Computed values

1. OH-terminated monoclinic HfO2(-111) (2.3 terminal and 2.3 bridging OH nm⁻²), bis(ethylcyclopentadienyl)ruthenium adsorbed, 1.31 nm² cell, gas at 10 Pa: transition-state theory on ωB97M-V//r²SCAN+rVV10 (remark: not checked against measurements) log10(equilibrium coverage) of the molecularly adsorbed species at 250 °C, as a fraction of sites and with reactions neglected -3.1
2. TiN(111), with a full layer of O in the places of the next N, and H on one O in three, carrying the product of O-H* + Ru(dmbd)(CO)3 → O-Ru(CO)3(dmbd·H)*, H2 adsorbed, 0.93 nm² cell, gas at 10 Pa: transition-state theory on r²SCAN+rVV10 (remark: not checked against measurements; includes a rearrangement of the surface) log10(equilibrium coverage) of the molecularly adsorbed species at 250 °C, as a fraction of sites and with reactions neglected -9.0
3. W(110) (clean surface), Mo(CO)6 adsorbed on a full inhibitor layer of trimethoxy(phenyl)silane (bound by SiPh(OMe)3 → SiC9H13O3* + ½ H2; 1.3 per nm²), less one molecule per cell,, 1.48 nm² cell, gas at 10 Pa: transition-state theory on optB88-vdW//r²SCAN+rVV10 (remark: not checked against measurements; the adsorbed molecule has taken so much charge that it has all but reacted; with estimated vibrations) log10(equilibrium coverage) of the molecularly adsorbed species at 250 °C, as a fraction of sites and with reactions neglected 0.0
4. Cu(111) (clean surface), bis(ethylbenzene)molybdenum adsorbed, 1.48 nm² cell, gas at 10 Pa: transition-state theory on r²SCAN+rVV10 (remark: a structure isn't fully relaxed; crowded by its periodic images; the adsorbed molecule is an ion) log10(equilibrium coverage) of the molecularly adsorbed species at 250 °C, as a fraction of sites and with reactions neglected 0.0
5. amorphous SiO2 with 4.1 OH per nm², HfCl4 adsorbed on a full inhibitor layer of benzoic acid (bound by PhCOOH + OH* → C7H5O2* + H2O; 3.4 per nm²), 1.45 nm² cell, gas at 10 Pa: transition-state theory on ωB97M-V//r²SCAN+rVV10 (remark: not checked against measurements; one patch of a glass that a learned potential made; the slab has a lower form; with estimated vibrations) log10(equilibrium coverage) of the molecularly adsorbed species at 250 °C, as a fraction of sites and with reactions neglected -3.0